Calculated properties

Task: estimate the DFT (LDA) result for TiO2:Al,Sb (rutile, 1 Al_Ti + 1 Sb_Ti in 8 f.u.) (lowest-energy configuration found, zero stress, space group Imm2, ideal rutile axes a ≤ b) (remark: the same calculation in PBEsol on the r2SCAN+rVV10 structure missed its lab check).
Answer: high-frequency dielectric constant along a 6.22, relative permittivity at optical frequencies for E ∥ b 6.22 and clamped-ion dielectric constant in the c direction 7.28

Task: estimate the DFT-PBEsol result for Nd-substituted SrTiO3 perovskite (2 Nd replacing Sr, 1 Sr vacancy, 4-f.u. cell) (minimum-energy configuration among those sampled, fully optimized, Cm symmetry, a ≤ b ≤ c in pseudocubic notation) (remark: the same calculation in PBEsol on the r2SCAN+rVV10 structure missed its lab check).
Answer: high-frequency dielectric constant along a 6.35, relative permittivity at optical frequencies for E ∥ b 6.30 and clamped-ion dielectric constant in the c direction 6.28

Q: What does DFT-PBEsol give for perovskite SrTiO3 ((111) film at +1% biaxial strain, space group P1, pseudocubic axes a ≤ b ≤ c) (remark: the same calculation in PBEsol on the r2SCAN+rVV10 structure missed its lab check)?
A: The high-frequency dielectric constant along a is 6.00, the relative permittivity at optical frequencies for E ∥ b is 6.07 and the clamped-ion dielectric constant in the c direction is 6.11.

Task: estimate the DFT (LDA) result for Ti-substituted BaTiO3 perovskite (1 Ti replacing Ba, 1 Ba vacancy, 8-f.u. cell) (most stable configuration found, stress-free, Pm symmetry, pseudocubic setting (a ≤ b ≤ c)) (remark: the same calculation in PBEsol on the r2SCAN+rVV10 structure missed its lab check).
Answer: high-frequency dielectric constant along a 5.96, relative permittivity at optical frequencies for E ∥ b 5.99 and clamped-ion dielectric constant in the c direction 5.22

Q: What does DFT-PBEsol give for anatase TiO2 with 3 Ga for Ti and 1 interstitial Ga in 12 formula units (lowest arrangement found, stress-free, space group P1, the ideal anatase cell's axes a ≤ b) (remark: the same calculation in PBEsol on the r2SCAN+rVV10 structure missed its lab check)?
A: The high-frequency dielectric constant along a is 5.81, the relative permittivity at optical frequencies for E ∥ b is 5.81 and the clamped-ion dielectric constant in the c direction is 5.51.

Q: What does PBEsol on r2SCAN+rVV10 geometries give for TiO2 (rutile) (film orientation: (111), imposed fraction of misfit to RuO2: 50%, space group: C2/m, axes: ideal rutile with a ≤ b) (remark: this method missed its lab check; its symmetry isn't settled)?
A: The high-frequency dielectric constant along a is 7.38, the relative permittivity at optical frequencies for E ∥ b is 7.38 and the clamped-ion dielectric constant in the c direction is 8.74.

Q: What does PBEsol on r2SCAN+rVV10 geometries give for TiO2:N,F (rutile, 1 N_O + 1 F_O in 8 f.u.) (most stable configuration found, cell and ions fully relaxed, Cm symmetry, ideal rutile axes (a ≤ b)) (remark: this method missed its lab check)?
A: The high-frequency dielectric constant along a is 7.13, the relative permittivity at optical frequencies for E ∥ b is 7.13 and the clamped-ion dielectric constant in the c direction is 8.24.

Task: estimate the PBEsol on r2SCAN+rVV10 geometries result for a coherent, periodic (111) multilayer of perovskite-phase SrTiO3 and SrZrO3 (2 and 2 cation planes in turn, stress-free, space group Pc, pseudocubic axes a ≤ b ≤ c) (remark: this method missed its lab check).
Answer: high-frequency dielectric constant along a 5.38, relative permittivity at optical frequencies for E ∥ b 5.40 and clamped-ion dielectric constant in the c direction 5.40

Task: estimate the DFT (LDA) result for rutile TiO2 with 1 Ti replaced by Ge in a supercell of 8 formula units (epitaxial (001) film, 0% misfit strain, C2/m phase, ideal rutile frame with a ≤ b) (remark: the same calculation in PBEsol on the r2SCAN+rVV10 structure missed its lab check).
Answer: high-frequency dielectric constant along a 6.93, relative permittivity at optical frequencies for E ∥ b 6.93 and clamped-ion dielectric constant in the c direction 8.23

Task: estimate the DFT-PBEsol result for the perovskite modification of SrHfO3 (coherent (001) layer, biaxial misfit strain um = +3%, Pnma phase, pseudo-cubic axes ordered a ≤ b) (remark: the same calculation in PBEsol on the r2SCAN+rVV10 structure missed its lab check).
Answer: high-frequency dielectric constant along a 4.47, relative permittivity at optical frequencies for E ∥ b 4.47 and clamped-ion dielectric constant in the c direction 4.40

Q: What does DFT (LDA) give for the Ba3Zr2O7 member of the Ruddlesden-Popper homologous series ((001) film at +2% biaxial strain, space group Cmcm, the ideal Ruddlesden-Popper cell's axes a ≤ b) (remark: the same calculation in PBEsol on the r2SCAN+rVV10 structure missed its lab check; its symmetry isn't settled)?
A: The high-frequency dielectric constant along a is 4.64, the relative permittivity at optical frequencies for E ∥ b is 4.64 and the clamped-ion dielectric constant in the c direction is 4.73.

Q: What does r2SCAN+rVV10 give for the perovskite modification of CaTiO3 (equilibrium Pnma lattice, pseudocubic axes a, b, c from shortest to longest) (remark: not checked against measurements; from finite fields, so perhaps 2-3% low)?
A: The high-frequency dielectric constant along a is 5.57, the relative permittivity at optical frequencies for E ∥ b is 5.61 and the clamped-ion dielectric constant in the c direction is 5.61.

Q: What does DFT (LDA) give for perovskite SrTiO3 with 1 Zr for Ti in 4 formula units ((001) film at -2% biaxial strain, space group P4, pseudocubic axes a ≤ b) (remark: the same calculation in PBEsol on the r2SCAN+rVV10 structure missed its lab check; for one orientation of the dopants)?
A: The high-frequency dielectric constant along a is 5.77, the relative permittivity at optical frequencies for E ∥ b is 5.77 and the clamped-ion dielectric constant in the c direction is 5.51.

Q: What does DFT-PBEsol give for rutile TiO2 with 2 Sc_Ti and 1 V_O per 8-f.u. cell (most stable configuration found, (110)-oriented film coherently strained on SnO2, Cm symmetry, ideal rutile axes with a ≤ b) (remark: the same calculation in PBEsol on the r2SCAN+rVV10 structure missed its lab check; for one orientation of the dopants)?
A: The high-frequency dielectric constant along a is 5.62, the relative permittivity at optical frequencies for E ∥ b is 5.66 and the clamped-ion dielectric constant in the c direction is 6.37.

Q: What does PBEsol on r2SCAN+rVV10 geometries give for the perovskite modification of CaHfO3 ((111) film, 0% epitaxial strain, P21/c structure, pseudocubic cell with a ≤ b ≤ c) (remark: this method missed its lab check)?
A: The high-frequency dielectric constant along a is 4.38, the relative permittivity at optical frequencies for E ∥ b is 4.46 and the clamped-ion dielectric constant in the c direction is 4.46.

Q: What does PBEsol on r2SCAN+rVV10 geometries give for rutile TiO2 with 2 In for Ti and 2 interstitial Li in 8 formula units (lowest arrangement found, stress-free, space group C2, the ideal rutile cell's axes a ≤ b) (remark: this method missed its lab check)?
A: The high-frequency dielectric constant along a is 5.59, the relative permittivity at optical frequencies for E ∥ b is 5.72 and the clamped-ion dielectric constant in the c direction is 6.53.